formula	space group	theory	result
rhombohedral Lu$_2$SbSe	R-3m	r2SCAN+rVV10	plasma frequency along a 4.60 eV; plasma frequency along b 4.60 eV; plasma frequency along c 4.39 eV; highest plasma frequency of any direction 4.60 eV
tetragonal SrCa$_3$Al$_2$Ge$_2$O$_{12}$	P-4m2	r2SCAN+rVV10	plasma frequency along a 2.54 eV; plasma frequency along b 2.54 eV; plasma frequency along c 2.50 eV; highest plasma frequency of any direction 2.54 eV
1T-molybdenum(IV) sulfide	-	r2SCAN+rVV10	plasma frequency along a 3.81 eV; plasma frequency along b 3.81 eV; plasma frequency along c 1.96 eV; highest plasma frequency of any direction 3.81 eV
PbBi3	P-3m1	r2SCAN+rVV10	plasma frequency along a 2.05 eV; plasma frequency along b 2.05 eV; plasma frequency along c 1.87 eV; highest plasma frequency of any direction 2.05 eV
cubic PtHgSb	F-43m	r2SCAN+rVV10	plasma frequency along a 6.23 eV; plasma frequency along b 6.23 eV; plasma frequency along c 6.23 eV; highest plasma frequency of any direction 6.23 eV
hexagonal PtGaO$_2$	P6$_3$/mmc	r2SCAN	plasma frequency along a 5.56 eV; plasma frequency along b 5.56 eV; plasma frequency along c 0.47 eV
ZrTa2S6	P-31m	r2SCAN+rVV10	plasma frequency along a 4.22 eV; plasma frequency along b 4.22 eV; plasma frequency along c 1.29 eV; highest plasma frequency of any direction 4.22 eV
cubic HfPtSb	F-43m	r2SCAN+rVV10	plasma frequency along a 4.07 eV; plasma frequency along b 4.07 eV; plasma frequency along c 4.07 eV; highest plasma frequency of any direction 4.07 eV
rhombohedral HgBS	R-3m	r2SCAN+rVV10	plasma frequency along a 4.38 eV; plasma frequency along b 4.38 eV; plasma frequency along c 0.96 eV; highest plasma frequency of any direction 4.38 eV
tetragonal TlBi	P4/mmm	r2SCAN+rVV10	plasma frequency along a 7.23 eV; plasma frequency along b 7.23 eV; plasma frequency along c 5.50 eV; highest plasma frequency of any direction 7.23 eV
orthorhombic CuHgZn	Imma	r2SCAN+rVV10	plasma frequency along a 7.24 eV; plasma frequency along b 6.88 eV; plasma frequency along c 7.31 eV; highest plasma frequency of any direction 7.31 eV
rhombohedral Zr$_2$Se$_3$	R-3	r2SCAN+rVV10	plasma frequency along a 3.31 eV; plasma frequency along b 3.31 eV; plasma frequency along c 1.21 eV; highest plasma frequency of any direction 3.31 eV
rhombohedral InBi$_3$Sb$_6$	R-3m	r2SCAN+rVV10	plasma frequency along a 7.55 eV; plasma frequency along b 7.55 eV; plasma frequency along c 7.49 eV; highest plasma frequency of any direction 7.55 eV
orthorhombic TiWO$_4$	Cmcm	r2SCAN+rVV10	plasma frequency along a 1.95 eV; plasma frequency along b 1.47 eV; plasma frequency along c 2.73 eV; highest plasma frequency of any direction 2.73 eV
monoclinic Sb$_3$O$_5$F$_4$	C2/c	r2SCAN+rVV10	plasma frequency along a 2.38 eV; plasma frequency along b 2.60 eV; plasma frequency along c 1.66 eV; highest plasma frequency of any direction 2.60 eV
SnSb2	P4/mmm	r2SCAN+rVV10	plasma frequency along a 9.90 eV; plasma frequency along b 9.90 eV; plasma frequency along c 9.53 eV; highest plasma frequency of any direction 9.90 eV
tetragonal TlIn$_3$F$_6$	P4/mmm	r2SCAN+rVV10	plasma frequency along a 2.63 eV; plasma frequency along b 2.63 eV; plasma frequency along c 1.18 eV; highest plasma frequency of any direction 2.63 eV
Ag4Sn	P21/m	r2SCAN+rVV10	plasma frequency along a 6.08 eV; plasma frequency along b 7.16 eV; plasma frequency along c 5.55 eV; highest plasma frequency of any direction 7.16 eV
orthorhombic Au$_3$Sn	Pmmn	r2SCAN+rVV10	plasma frequency along a 6.80 eV; plasma frequency along b 6.31 eV; plasma frequency along c 5.98 eV; highest plasma frequency of any direction 6.80 eV
rhombohedral Bi$_3$Se$_4$	R-3m	r2SCAN+rVV10	plasma frequency along a 3.57 eV; plasma frequency along b 3.57 eV; plasma frequency along c 1.83 eV; highest plasma frequency of any direction 3.57 eV
orthorhombic RbPd$_2$P$_2$	Cmcm	r2SCAN	plasma frequency along a 3.55 eV; plasma frequency along b 4.64 eV; plasma frequency along c 0.29 eV; ratio of the middle to the lowest plasma frequency 11.8
orthorhombic indium antimony telluride	Immm	r2SCAN+rVV10	plasma frequency along a 5.69 eV; plasma frequency along b 6.29 eV; plasma frequency along c 5.45 eV; highest plasma frequency of any direction 6.29 eV
rhombohedral SnI$_3$	R-3c	r2SCAN+rVV10	plasma frequency along a 1.73 eV; plasma frequency along b 1.73 eV; plasma frequency along c 1.64 eV; highest plasma frequency of any direction 1.73 eV
hexagonal Lu$_2$AsTe	P6$_3$/mmc	r2SCAN+rVV10	plasma frequency along a 4.44 eV; plasma frequency along b 4.44 eV; plasma frequency along c 1.30 eV; highest plasma frequency of any direction 4.44 eV
monoclinic niobium disulphide	C2/m	r2SCAN+rVV10	plasma frequency along a 1.50 eV; plasma frequency along b 3.35 eV; plasma frequency along c 1.89 eV; highest plasma frequency of any direction 3.35 eV
monoclinic BiGeO$_4$	P2/c	r2SCAN+rVV10	plasma frequency along a 2.50 eV; plasma frequency along b 2.07 eV; plasma frequency along c 2.22 eV; highest plasma frequency of any direction 2.67 eV